Computed values

Cs2RbTlCl4 in I4/mmm by PBEsol+D3(BJ) (remark: doubtful: it includes the strain energy of another functional's geometry) -> formation energy referenced to the I4/mmm phases of Rb3TlCl4 and Cs3TlCl4 11.52 meV/atom
CsRb2TlCl4 in I4/mmm by DFT-PBEsol (remark: doubtful: the cell and its end members may not have kept one structure) -> formation energy referenced to the I4/mmm phases of Rb3TlCl4 and Cs3TlCl4 3.699 meV/atom